DFT results

H/Si(111) at a coverage of one H on every top-layer Si atom, etch step (*Si)GeHCl2 + HF(g) + H2O(g) → *SiH + GeHCl2F(g) + H2O(g) (HF breaking the last Ge-Si back bond, with H2O as the proton's relay), 1.15 nm² cell / transition-state theory on HSE06-D3(BJ)//r2SCAN+rVV10 with a CCSD(T) cluster correction (remark: r2SCAN+rVV10 missed its lab check on barriers) / log10 of the rate constant in s⁻¹ for reaction from the adsorbed state at 25 °C -29.7 / log10 of the rate constant in s⁻¹ for reaction from the adsorbed state at 250 °C -12.3 / log10 of the rate constant in s⁻¹ for reaction from the adsorbed state at 600 °C -3.1